cubic Ca6Cd2N (Fm-3m), biaxially strained by -1% in the (111) plane
functional: r2SCAN+SOC
density of states within about 0.2 eV of the Fermi energy: 0.718 states/eV per atom

Nb4Au3 (P6/mmm)
functional: WC
density of states within about 0.2 eV of the Fermi energy: 0.976 states/eV per atom